Calculated properties

formula; space group; system; method; remark; result; experimental value
Zr3NbN3; #63; (001) facet, 9.2 Å thick; DFT-r2SCAN; -; density of states within about 0.2 eV of the Fermi energy 0.514 states/eV per atom; -
LiYF4; #88; (001) facet, 10.7 Å thick; GW (G0W0@r2SCAN); doubtful; theoretical lowest direct bandgap 11.27 eV; bulk LiYF4 (scheelite, I41/a): band gap 10.3 eV (single crystal)